Simulation summary

formula  case  functional  remark  highest harmonic vibrational frequency of the defect atoms (host fixed) [1/cm]  Bader effective charge of that O [e]
O at an interstitial site in a-InGaZnO4  charge -2, as an oxide ion, with O bonded to Ga at 1.90 Å, Zn at 2.05 Å, In at 2.19 Å, Zn at 2.20 Å  r2SCAN  a learned potential made the glass  531  -1.32